First-principles data

CuAu-I-type Ga2AsSb, neutral V_Ga, 32-atom cell, from the pure elements / r2SCAN / E_form: 2.64 eV
SnGe (R-3m), neutral V_Ge, 28-atom cell, Sn-rich / SevenNet-0 (machine-learned potential) / E_form: 0.75 eV
NiPd2PtSi4 (Pm), neutral V_Si (site 3 of 4), 32-atom cell, from the pure elements / PBE / E_form: 1.11 eV
α-titanium nitride bromide, neutral V_Br, 24-atom cell, from the pure elements / vdW-DF-cx (remark: doubtful: it includes the strain energy of another functional's geometry) / E_form: 2.75 eV
O3-type sodium chromium disulfide, neutral V_Na, 28-atom cell, from the pure elements / PET-OMat-S (machine-learned potential) / E_form: 1.86 eV
tetragonal STO, neutral V_O (6-fold site), 40-atom cell, from the pure elements / MACE-MPA-0 (machine-learned potential) (remark: doubtful) / E_form: 4.76 eV
Mo3W2S3Se7 (Cm), neutral V_W (next to 3 S and 3 Se), 30-atom cell, from the pure elements / optB88-vdW (remark: doubtful: it includes the strain energy of another functional's geometry) / E_form: 5.32 eV
spinel cadmium indate, neutral V_In, 28-atom cell, from the pure elements / PBE (remark: doubtful: it includes the strain energy of another functional's geometry) / E_form: 8.33 eV
InSbSe3, neutral V_In in a sheet, 35-atom cell, from the pure elements / SevenNet-0 (machine-learned potential) / E_form: 2.22 eV
Sn2Si3C5 (Cm), neutral Si_Sn (site 1 of 2), 30-atom cell, from the pure elements / PBE / E_form: -2.05 eV
MoW3S4Se4 (Pmm2), neutral V_W (site 1 of 3), 24-atom cell, from the pure elements / PET-OMat-S+D3(BJ) (machine-learned potential) / E_form: 6.08 eV
AlInSc2N4 (Pmmm), neutral In_Sc, 32-atom cell, from the pure elements / PBE / E_form: 4.56 eV